{"compound": "CsAlAsH", "space_group": "P3m1", "system": "+1.6% biaxial strain in the (0001) plane", "method": "evGW@r2SCAN", "calculated bandgap [eV]": 3.36}